Computed values

Q: What does PBE0-D3(BJ) on r2SCAN+rVV10 geometries give for the reaction Te-O + NH3 → Te-NH2 + H-O of one molecule with one Te-O bond in TeO₂ in non-crystalline form (one typical bond, r = 2.03 Å, θ(Te–O–Te) = 123°, nearest neighbors of attacked Te: 4 O, of leaving O: 2 Te) (remark: a learned potential made the glass; the attacked bond doesn't fully break; the search may have missed a lower form)?
A: The calculated HOMO–LUMO gap of the product cell at Γ is 4.40 eV.

Q: What does LAK on r2SCAN geometries give for a Zn atom (bonded to 4 O at 1.90 to 2.15 Å) in a-In-Zn-O (cation ratio In:Zn = 1:2) (non-defective cell, melt-quench realization 4) (remark: such values missed their lab check; a learned potential made the glass)?
A: The ⁶⁷Zn quadrupole coupling C_Q (eQV_zz/h) is 27.6 MHz.